1. bare TiN(100) vs. a-HfO$_2$, σ(OH) = 6.7 nm⁻², initial uptake of MoO2Cl2 after the inhibitor acetylacetone (enol) (100 Pa; a layer with a one-molecule gap in each cell wherever it stays), precursor pressure of 10 Pa: transition-state theory on rev-vdW-DF2//r2SCAN+rVV10 (no better than guessing on published processes) (remark: this method missed its lab check on sticking probabilities; first steps on ideal surfaces, not a film's selectivity; one patch of a glass that a learned potential made; this approach missed its lab check on selectivity; uptake on HfO2 is rough; uptake on TiN(100) is rough) log10(rate on TiN(100) / rate on HfO$_2$) at 250 °C 0.5